Calculated properties

When BeCdGe2As4 in I-4 (-1% uniaxial strain along [001]) is calculated with PBEsol, the energy relative to the unstrained cell is 0.490 meV/atom and the uniaxial stress, positive in tension is -0.701 GPa.
We ran MACE-MPA-0 (machine-learned potential) on Au3 Cu5 in Cmmm ((001) biaxial strain, ε_∥ = +2.4%, ε_⊥ = 0) (remark: without LO-TO splitting) and found that its highest zone-center phonon frequency is 169 cm⁻¹.